Computed values

HgZnSSe (P3m1); MS2; calculated largest eigenvalue gap in the neighborhood of the Fermi level 0.562 eV; calculated electronic gap between occupied and empty levels 0.562 eV
rock-salt InSb (Fm-3m); GGA-PBEsol (remark: doubtful); mean density of states in a window of roughly ±0.4 eV centred on EF 0.575 states/eV per atom
GeC3 (P-4m2), neutral C vacancy (next to 2 C), 32-atom cell, C-rich; optB88-vdW (remark: doubtful: it includes the strain energy of another functional's geometry); E_form -0.91 eV
Li16BC15 (#42); r2SCAN+D3(BJ); maximum atom-resolved spin moment 0.149 μB